Calculated properties

Compound	Space group	Case	Functional	Remark	Result
Ta4W2Mo3	P-3m1, #164	-	DFT (r2SCAN)	-	density of states within about 0.2 eV of the Fermi energy 0.575 states/eV per atom
1T-titanium disulfide	P-3m1, #164	Cr(Ti) defect, 1-in-9 replacement	r2SCAN+rVV10	-	a-axis lattice constant 3.399 Å; lattice parameter c 5.680 Å; average bond length at the dopant site (6 nearest neighbors) 2.399 Å; change in average atomic volume -1.744 %
Cd3Ga2GeO8	Cm, #8	-	DFT (LDA)	-	theoretical largest E_g near the Fermi energy 0.439 eV; theoretical energy gap between occupied and unoccupied states 0.439 eV
Ti2Pt2GaSb	I-42d	-	DFT-PBEsol	-	E_f -0.85 eV/atom
AlB2-type hafnium diboride	P6/mmm, #191	Fe(Hf) defect, 1-in-8 replacement	TM	doubtful: the run may have ended in a false, metastable or unconverged electronic or spin state	density of states within about 0.4 eV of the Fermi energy 0.269 states/eV per atom; near-E_F spin polarization 0.62 %; net spin magnetic moment per cell 0.248 μB; maximum local spin moment 0.209 μB
Ni3Al2	Fdd2, #43	Pd(Ni) defect (site 1 of 2), 1-in-18 replacement	HSE12s	-	density of states within about 0.4 eV of the Fermi energy 0.357 states/eV per atom
Ru2CoNi3Al6	P4mm, #99	neutral V(Ni) defect (next to 8 Al, 1 Co and 5 Ni), 48-atom supercell, referenced to the pure elements	SevenNet-0 (machine-learned potential)	-	E_form 1.29 eV
VMnRuCo	F-43m	(110) surface, 4.1 Å film	DFT (r2SCAN)	doubtful	avg. NN distance r_NN 2.447 Å; z_max − z_min of the slab's atomic positions 2.828 Å; smallest interatomic separation 2.378 Å
MgLa2GeO6	R-3, #148	Ba(La) defect, 1-in-6 replacement	DFT (r2SCAN)	-	net spin magnetic moment per cell 1 μB; maximum local spin moment 0.176 μB
TiRuFeGe	F-43m, #216	-	PET-OMat-S (machine-learned potential)	-	lowest optical-branch frequency at the BZ center (negative for an imaginary mode) 215.1 1/cm
MgAgP	F-43m	(110) surface, 6.4 Å film	HSE12s	doubtful: it includes the strain energy of another functional's geometry	surface energy per unit area 0.75 J m⁻²
ZrTiCu	P4/nmm, #129	-	r2SCAN+rVV10	-	E_f -0.12 eV/atom
Ti3Ga2O	P4132, #213	Al(Ga) defect, 1-in-8 replacement	MACE-MPA-0 (machine-learned potential)	-	substitution energy -0.01 eV
CrRh	P4/mmm, #123	Pd(Rh) defect, 1-in-16 replacement	DFT-PBEsol	-	density of states within about 0.4 eV of the Fermi energy 1.085 states/eV per atom
TiPdGe	P63mc	(11-20) surface, 8.4 Å film	DFT (r2SCAN)	-	surface energy per unit area 1.80 J m⁻²
Mo2CuAl3	P63/mmc, #194	-	DFT (r2SCAN)	-	cell volume per atom 14.0 A^3/atom
alpha-quartz germanium dioxide	-	substitutional vanadium impurity at the Ge site, 1-in-9 replacement	mBEEF	-	net spin magnetic moment per cell 1 μB; maximum local spin moment 0.987 μB
PtAgCu5Al	R3m, #160	Li(Ag) defect, 1-in-4 replacement	MACE-MPA-0 (machine-learned potential)	-	substitution energy -0.93 eV
Sc13WSi14	C2, #5	-	r2SCAN+SOC	-	density of states within about 0.4 eV of the Fermi energy 0.480 states/eV per atom
Ba4Ag3Cu	Pmm2, #25	neutral C(i) defect, 32 atoms per supercell	DFT-PBEsol	-	density of states within about 0.4 eV of the Fermi energy 0.705 states/eV per atom
Y3Pd3ZnCd2	Amm2, #38	-	optPBE-vdW	-	density of states within about 0.4 eV of the Fermi energy 0.673 states/eV per atom
Ti4Ru	R-3m, #166	-	r2SCAN+D3(BJ)	-	E_f -0.37 eV/atom
MgNiP2O7	C2, #5	S(O) defect (site 1 of 4), 1-in-21 replacement	WC	-	net spin magnetic moment per cell 6 μB; maximum local spin moment 1.631 μB
V4Rh5	I4/mmm	(100) surface, 8.0 Å film	DFT-PBEsol	-	WF 4.38 eV